Q: What does PBEsol on r2SCAN geometries give for Y on W's site in amorphous W39Si23N38 (mean over sites) (remark: not checked against measurements; a learned potential made the glass)?
A: The substitutional defect formation energy (bulk Y and bulk W reservoirs) is -1.38 eV.

Q: What does RPBE on r2SCAN geometries give for In_Ti in a-Ti42Si8N50 (arithmetic mean over sites) (remark: not checked against measurements; a learned potential made the glass)?
A: The substitutional defect formation energy (bulk In and bulk Ti reservoirs) is 3.82 eV.

Task: estimate the RPBE on rescaled rev-vdW-DF2 geometries result for Sn in place of one Al atom 2.9 Å below the Al-terminated NiAl(100) surface (remark: the same calculation in rev-vdW-DF2 missed its lab check on pure metals; the clean slab may be magnetic).
Answer: ΔE_sub for host + α-Sn(s) → Sn-substituted host + Al(s) 1.64 eV

Task: estimate the BEEF-vdW on rescaled rev-vdW-DF2 geometries result for one Nb atom filling a monovacancy 4.6 Å beneath the Mo(100) surface (remark: the same calculation in rev-vdW-DF2 missed its lab check on pure metals).
Answer: Nb_Mo defect formation energy with chemical potentials from solid Nb and solid Mo -0.21 eV

Q: What does PBEsol on r2SCAN geometries give for Ta_Hf in a-Hf41Si11N48 (arithmetic mean over sites) (remark: not checked against measurements; a learned potential made the glass)?
A: The substitutional defect formation energy (bulk Ta and bulk Hf reservoirs) is 1.34 eV.

Q: What does RPBE on rescaled rev-vdW-DF2 geometries give for Zn in place of one Ti atom 2.2 Å below the TiN(100) surface (remark: the same calculation in rev-vdW-DF2 missed its lab check on pure metals)?
A: The Zn_Ti defect formation energy with chemical potentials from solid Zn and solid Ti is 3.85 eV and the solute segregation energy (zero at the corresponding site 4.2 Å deep, negative where this site is more stable) is -0.09 eV.

Q: What does rev-vdW-DF2 give for Zr in place of one Rh atom 4.0 Å below the Rh(110) surface (remark: this method missed its lab check on pure metals)?
A: The Zr_Rh defect formation energy with chemical potentials from solid Zr and solid Rh is -2.35 eV and the solute segregation energy (zero at the corresponding site 5.2 Å deep, negative where this site is more stable) is -0.15 eV.

Q: What does r2SCAN+rVV10 on rescaled rev-vdW-DF2 geometries give for Zr in place of one Ti atom 0.2 Å below the Si/Ti-terminated Ti5Si3(0001) surface (remark: the same calculation in rev-vdW-DF2 missed its lab check on pure metals; the slab may have a lower magnetic state)?
A: The Zr_Ti defect formation energy with chemical potentials from solid Zr and solid Ti is -0.13 eV and the solute segregation energy (zero at the corresponding site 5.1 Å deep, negative where this site is more stable) is -0.03 eV.

Q: What does RPBE on rescaled rev-vdW-DF2 geometries give for substitutional Pd at a top-layer Si site of the Si-terminated NiSi2(111) surface (remark: the same calculation in rev-vdW-DF2 missed its lab check on pure metals)?
A: The Pd_Si defect formation energy with chemical potentials from solid Pd and solid Si is 0.35 eV and the solute segregation energy (zero at the corresponding site 4.6 Å deep, negative where this site is more stable) is 0.88 eV.

Task: estimate the RPBE on r2SCAN geometries result for Nb_Ta in a-Ta50N32O18 (arithmetic mean over sites) (remark: not checked against measurements; a learned potential made the glass).
Answer: substitutional defect formation energy (bulk Nb and bulk Ta reservoirs) -0.14 eV

Q: What does rev-vdW-DF2 give for I in place of one Ni atom 5.0 Å below the Ni/Si-terminated NiSi(010) surface (axes b < a < c) (remark: this method missed its lab check on pure metals; metastable, as a structure with a displaced host atom lies lower)?
A: The formation energy of substitutional I on the Ni site, with μ_I from gas-phase HI − ½ H2 and μ_Ni from ferromagnetic bulk Ni is 6.06 eV.

Q: What does rev-vdW-DF2 give for one scandium atom incorporated on the platinum sublattice of PtSi at 1.0 Å below the silicon-terminated (011) face (Sc relaxes to an off-site position, axes chosen so that b < a < c) (remark: this method missed its lab check on pure metals)?
A: The Sc_Pt defect formation energy with chemical potentials from solid Sc and solid Pt is -0.14 eV and the solute segregation energy (zero at the corresponding site 4.0 Å deep, negative where this site is more stable) is -0.45 eV.

Task: estimate the RPBE on rescaled rev-vdW-DF2 geometries result for substitutional Ge at a top-layer Co site of the Co/Si-terminated CoSi2(110) surface (remark: the same calculation in rev-vdW-DF2 missed its lab check on pure metals).
Answer: substitution energy of Ge for Co relative to solid Ge and ferromagnetic bulk Co 0.58 eV and solute segregation energy (zero at the corresponding site 3.8 Å deep, negative where this site is more stable) -1.84 eV

Task: estimate the RPBE on rescaled rev-vdW-DF2 geometries result for one Zn atom filling a monovacancy 4.4 Å beneath the Ru(10-11) surface (remark: the same calculation in rev-vdW-DF2 missed its lab check on pure metals).
Answer: Zn_Ru defect formation energy with chemical potentials from solid Zn and solid Ru 0.47 eV

Q: What does rev-vdW-DF2 give for one Pd dopant at a first-layer Cu lattice site of the Cu(100) slab (remark: this method missed its lab check on pure metals)?
A: The Pd_Cu defect formation energy with chemical potentials from solid Pd and solid Cu is -0.37 eV and the solute segregation energy (zero at the corresponding site 5.4 Å deep, negative where this site is more stable) is 0.03 eV.

Task: estimate the BEEF-vdW on rescaled rev-vdW-DF2 geometries result for Hf in place of one Si atom in the top plane of the Si-terminated C49-TiSi2(021) surface (axes a < c < b) (remark: the same calculation in rev-vdW-DF2 missed its lab check on pure metals; the real surface would probably be partly covered by its own adatoms; metastable, as the impurity lies lower away from the site).
Answer: Hf_Si defect formation energy with chemical potentials from solid Hf and solid Si 0.92 eV and solute segregation energy (zero at the corresponding site 5.4 Å deep, negative where this site is more stable) -0.42 eV